Calculated properties

formula & symmetry & method & result \\
\hline
Ca3AsP & P21/c & r²SCAN+rVV10 shifted to the HSE06 gap & refractive index at long wavelengths 2.82; electronic permittivity 7.94; refractive index at 589 nm 3.51; birefringence at long wavelengths 0.041; birefringence at 589 nm 0.150; onset of direct absorption at 1 per μm 1.68 eV \\
Mg$_{2}$Rh$_{2}$Ga$_{3}$ & C2/m, #12 & DFT (r2SCAN) & electrons per atom (filled shells, Rh 4d) 8.6; band centre from the Fermi level (filled shells, Rh 4d) -2.58 eV; electrons per atom (filled shells, Ga 4s) 1.2; band centre from the Fermi level (filled shells, Ga 4s) -6.61 eV; electrons per atom (filled shells, Ga 4p) 2.4; band centre from the Fermi level (filled shells, Ga 4p) -3.41 eV \\
In$_{3}$CrS$_{6}$ & R3, #146 & DFT (r2SCAN) & mean spins with what they induce (Cr) 3 μB \\
CaMnO$_{2}$ & Pmmn, #59 & r²SCAN+U shifted to the HSE06 gap & onset of direct absorption at 1 per μm 4.53 eV; calculated onset above band gap 0.74 eV; onset of direct absorption at 10 per μm 5.28 eV; direct absorption at 589 nm 0.00 per μm; efficiency of an ideal solar cell 0.5 μm thick by direct absorption 0.0 % \\
Na$_{3}$PuCl$_{8}$ & P2, #3 & r²SCAN+rVV10 shifted to the HSE06 gap & calculated onset above band gap 0.18 eV; onset of direct absorption at 10 per μm 2.99 eV; direct absorption at 589 nm 0.00 per μm; efficiency of an ideal solar cell 0.5 μm thick by direct absorption 7.1 % \\
BaPt$_{2}$Al$_{2}$ & I4/mmm, #139 & DFT (r2SCAN) & elastic constant (C11) 113 GPa; elastic constant (C12) 49.2 GPa; elastic constant (C13) 42.8 GPa; elastic constant (C33) 50.1 GPa; elastic constant (C44) 36.3 GPa; elastic constant (C66) 16.5 GPa \\
Rb$_{5}$KH$_{6}$ & C2/m, #12 & r²SCAN+rVV10 & electron mass (at 10° from the normal to the ab plane) 0.47 m_e; electron mass (at 10° from a) 0.50 m_e; electron mass (along b) 0.52 m_e \\
Rb3Tl3CaBr8 & R-3m & r²SCAN+rVV10 shifted to the HSE06 gap & onset of direct absorption at 1 per μm 4.67 eV; calculated onset above band gap 0.30 eV; onset of direct absorption at 10 per μm 5.11 eV; direct absorption at 589 nm 0.00 per μm; efficiency of an ideal solar cell 0.5 μm thick by direct absorption 0.0 % \\